{"formula": "Ag2HfS2Te", "sg": "C2/m, No. 12", "xc": "PET-OMAD-S (machine-learned potential)", "incompressibility [GPa]": 35}
{"formula": "MnAuZn2", "sg": "I-4m2", "xc": "GGA-PBEsol", "incompressibility [GPa]": 128}
{"formula": "VWGe4", "sg": "P4/mmm, No. 123", "xc": "GGA-PBEsol", "incompressibility [GPa]": 169}
{"formula": "Hf3N4", "sg": "Pnma, No. 62", "xc": "GGA-PBEsol", "incompressibility [GPa]": 221, "experimental value": "Hf3N4 (phase not stated): bulk modulus 227 GPa"}
{"formula": "Ba3Hf3As2P4", "sg": "P-1, No. 2", "xc": "GGA-PBEsol", "incompressibility [GPa]": 75}
{"formula": "Sr5Ca3Ni2S12", "sg": "R32, No. 155", "xc": "PET-OMat-S (machine-learned potential)", "incompressibility [GPa]": 39}
{"formula": "AlPTe2Se2", "sg": "P1, No. 1", "xc": "MACE-MPA-0 (machine-learned potential)", "incompressibility [GPa]": 18}
{"formula": "Sr2SiGeS6", "sg": "Fm-3m, No. 225", "xc": "GGA-PBEsol", "incompressibility [GPa]": 70}
{"formula": "TiNb2Ru3", "sg": "P4/mmm, No. 123", "xc": "PET-MAD-S 1.6 (machine-learned potential)", "incompressibility [GPa]": 179}
{"formula": "WPdAu3", "sg": "Cm, No. 8", "xc": "EAM (force field)", "incompressibility [GPa]": 162}
{"formula": "AgCuIn2Te4", "sg": "I-42m, No. 121", "xc": "PET-OMat-S (machine-learned potential)", "incompressibility [GPa]": 40}
{"formula": "WRu2Ir", "sg": "Cmcm, No. 63", "xc": "r²SCAN", "incompressibility [GPa]": 353}
{"formula": "Co4AsP3S4", "sg": "Cm, No. 8", "xc": "PET-OMat-S (machine-learned potential)", "incompressibility [GPa]": 141}
{"formula": "BaZnAl3", "sg": "I-4m2", "xc": "MACE-MPA-0 (machine-learned potential)", "incompressibility [GPa]": 49}
{"formula": "Ti3TaCu2", "sg": "P4/mmm", "xc": "HSE", "remark": "doubtful: this method may have relaxed the cell to another structure than the given one", "incompressibility [GPa]": 142}
{"formula": "Ba2In2AsP", "sg": "Pmn21, No. 31", "xc": "SevenNet-0 (machine-learned potential)", "incompressibility [GPa]": 30}
{"formula": "Ir2Co2NiAl5", "sg": "P2/m", "xc": "GGA-PBEsol", "incompressibility [GPa]": 209}
{"formula": "CsNaCuP", "sg": "P21/m, No. 11", "xc": "r²SCAN", "incompressibility [GPa]": 21}
{"formula": "Pt3NiAl5", "sg": "P3m1, No. 156", "xc": "GGA-PBEsol", "incompressibility [GPa]": 144}
{"formula": "Zr4IrPt", "sg": "P4/mcc, No. 124", "xc": "PET-MAD-S 1.6 (machine-learned potential)", "incompressibility [GPa]": 127}
{"formula": "Ti4RhAg", "sg": "P4/mmm, No. 123", "xc": "GGA-PBEsol", "incompressibility [GPa]": 146}
{"formula": "Mg6ZnIn2", "sg": "P-62m, No. 189", "xc": "PET-OMat-S (machine-learned potential)", "incompressibility [GPa]": 43}
{"formula": "IrNi3Pd2", "sg": "Amm2, No. 38", "xc": "PET-OMat-S (machine-learned potential)", "incompressibility [GPa]": 199}
{"formula": "MgLaZnIn", "sg": "F-43m, No. 216", "xc": "MACE-MPA-0 (machine-learned potential)", "incompressibility [GPa]": 46}
{"formula": "NbPd7", "sg": "I4/mmm, No. 139", "xc": "PET-MAD-S 1.6 (machine-learned potential)", "incompressibility [GPa]": 173}
{"formula": "AuAlTe2", "sg": "I-42d", "xc": "N12", "incompressibility [GPa]": 54}
{"formula": "Co4Ni2Al9", "sg": "R3, No. 146", "xc": "MEAM (force field)", "incompressibility [GPa]": 121}
{"formula": "Au2N4TeSe", "sg": "P1, No. 1", "xc": "rev-vdW-DF2", "incompressibility [GPa]": 9}
{"formula": "NiPd5Si3", "sg": "Amm2, No. 38", "xc": "GGA-PBEsol", "incompressibility [GPa]": 198}
{"formula": "As7P", "sg": "P1", "xc": "rVV10", "incompressibility [GPa]": 31}
{"formula": "SrAgVTe3", "sg": "P21/m, No. 11", "xc": "GGA-PBEsol", "incompressibility [GPa]": 43}
{"formula": "Sc8Si4Te3Se", "sg": "R-3m", "xc": "PET-OMat-S (machine-learned potential)", "incompressibility [GPa]": 68}